Simulation summary

r²SCAN predicts that Au3InGe (P21/m) has a D(E<sub>F</sub>) of 0.35 per eV per atom.
r²SCAN gives Pd<sub>3</sub>IrSr<sub>2</sub>Sb<sub>4</sub> (No. 115) an E<sub>f</sub> of -0.74 eV atom⁻¹.
r²SCAN predicts that Al<sub>3</sub>Cu<sub>3</sub>ZrSc<sub>2</sub> (No. 38) has a free-carrier plasma energy without interband screening of 3.18 eV, a minimum unscreened plasma energy over polarizations of 2.33 eV, a first (lowest) plasmon energy of 14.92 eV, a plasmonic quality factor −ε<sub>1</sub>/ε<sub>2</sub> at 633 nm of 0.00, an opaque-surface solar absorptance α<sub>sol</sub> of 42 % and a visible light transmission (VLT) through a 10 nm film of 22 %.
r²SCAN predicts that SnGa<sub>6</sub>Mg (No. 38) has a plasma energy ħω_p of 8.35 eV, a √⟨v_F²⟩ of 11.8 ×10⁵ m/s, a ρ<sub>0λ</sub> product of 8.78 ×10⁻¹⁶ Ω m², a smallest intraband plasma frequency of 7.44 eV, a maximum plasma energy ħω_p of 8.80 eV and a resistivity–mean free path product along the best axis of 7.97 ×10⁻¹⁶ Ω m².